DFT results

EtCp* → cyclo[C(CHCH3)CHCHCHCH]* + H* on Co(0001) by RPBE//rev-vdW-DF2 (remark: not checked against measurements) -> ΔE_r (each adsorbed species calculated separately) 0.15 eV
SiO2(101) surface (α-cristobalite) bearing 4.9 OH/nm² as single silanols, reaction O-Zr(C5H5)(NMe2)2* + NH3 → O-Zr(C5H5)(NH2)(NMe2)* + HNMe2 (co-reactant's ligand exchange; following O-H* + ZrCp(NMe2)3 → O-Zr(C5H5)(NMe2)2* + HNMe2; the grafted Zr is bonded to one O of the surface), 1.63 nm² cell by ωB97M-V//r2SCAN+rVV10 (remark: not checked against measurements; other bonds change too) -> energy of the separated products relative to the separated reactants 0.19 eV, reaction energy from separated reactants to adsorbed products, before desorption -0.50 eV, desorption energy of the gas-phase product 0.69 eV
*BHI → *BH + *I over Mo(110) by rev-vdW-DF2 (remark: not checked against measurements) -> ΔE_r (each adsorbed species calculated separately) -1.03 eV
decomposition of CH3CH2CH2* into CH3CHCH2* and H* over Ni/Si-terminated NiSi(010) (lattice constants ordered b < a < c) by optB88-vdW//rev-vdW-DF2 (remark: not checked against measurements) -> ΔE_r (each adsorbed species calculated separately) -0.41 eV
the reaction SiCl3CH3* → SiCl2CH3* + Cl* on Si-terminated TiSi(210) (axes b < c < a) by rev-vdW-DF2 (remark: not checked against measurements) -> ΔE_r (each adsorbed species calculated separately) -1.42 eV
the reaction CH3C(CH3)OH* → CH3C(CH3)O* + H* on Ir(111) by rev-vdW-DF2 (remark: not checked against measurements) -> ΔE_r (each adsorbed species calculated separately) -0.05 eV
a-Al2O3 (7.2 OH nm⁻²) with adsorbed Mo(C6H6) formed from Mo(C6H6)2 by release of C6H6, reaction Mo(C6H6)* + H2 → Mo(H2)* + C6H6 (with the co-reactant's H-H bond parted), 1.11 nm² cell by optB88-vdW//r2SCAN+rVV10 (remark: not checked against measurements; one patch of a glass that a learned potential made; the precursor's own reaction is doubtful; the slab has a lower form) -> reaction energy between isolated reactants and isolated products 1.48 eV
*CH2CO → *CHCO + *H over Pt(111) by optB88-vdW//rev-vdW-DF2 (remark: not checked against measurements) -> ΔE_r (each adsorbed species calculated separately) 0.07 eV
reaction SiClI3* → SiI3* + Cl* on Si-terminated ZrSi2(021) (axes c < a < b) by RPBE//rev-vdW-DF2 (remark: not checked against measurements) -> ΔE_r (each adsorbed species calculated separately) -1.50 eV
*CHCOH → *CCOH + *H over Rh(211) by r2SCAN+rVV10//rev-vdW-DF2 (remark: not checked against measurements; the slab's lower magnetic state isn't used) -> ΔE_r (each adsorbed species calculated separately) -0.24 eV
amorphous Si3N4 with 4.3×10¹⁴ cm⁻² NH2 and 4.3×10¹⁴ cm⁻² NH, reaction N-H* + Hf(MeCp)2Me2 → N-Hf(MeCp)2Me* + CH4 (Hf(MeCp)2Me2 = dimethylbis(methylcyclopentadienyl)hafnium) at a full inhibitor layer of acetylacetone (enol) (bound by Hacac + NH2* → C5H7O2* + NH3; 3.4 per nm²), less one molecule per cell,, 1.16 nm² cell by ωB97M-V//r2SCAN+rVV10 (remark: not checked against measurements; a spectator ligand has slipped on or left its metal; its edge-sharing tetrahedra may be unusually reactive; one patch of a glass that a learned potential made; the slab has a lower form) -> reaction energy to the adsorbed products, relative to the separated reactants 0.94 eV
clean (111) surface of copper, reaction AlEt3 → AlEt2* + Et* (AlEt3 = triethylaluminium), 0.88 nm² cell by r2SCAN+rVV10 (remark: not checked against measurements) -> reaction energy to the adsorbed products, relative to the separated reactants -1.42 eV